DFT results

- Hf1 N5 Sc4 (Immm, No. 71): r²SCAN hafnium electric field gradient (Vzz) 4.23 ×10²¹ V/m², EFG asymmetry parameter η at the Hf site 0.18, absolute value of eQV_zz/h at the hafnium nucleus 345 MHz, position of the highest-frequency peak in the hafnium NQR spectrum 73.6 MHz
- Ba1 Ni2 Si1 (Pmmn, No. 59): r²SCAN ħω_p 3.57 eV, root-mean-square Fermi velocity 4.87 ×10⁵ m/s, electrical resistivity times electron MFP 20.3 ×10⁻¹⁶ Ω m², minimum unscreened plasma frequency 1.45 eV, ħω_p (max) 4.30 eV, best-axis ρλ 14.0 ×10⁻¹⁶ Ω m²
- Fe1 Ni1 Sb2 Zr2 (I-42d, No. 122): r2SCAN shifted to the HSE06 gap static refractive index n(0) 4.16, ion-clamped dielectric constant 17.3, refractive index n (λ = 589 nm) 5.90, birefringence in the long-wavelength limit 0.039, birefringence (λ = 589 nm) 0.264, direct absorption onset at α = 1 μm⁻¹ 1.70 eV
- Bi2 Cu1 Mn1 Se5 (Cmc21, No. 36): r2SCAN+rVV10 modulus of elasticity in shear 14.6 GPa, modulus of elasticity 37.2 GPa, Poisson's ratio 0.27, calculated density 7.22 g/cm³, hydrostatic bulk modulus 25.7 GPa, universal anisotropy index A^U 0.45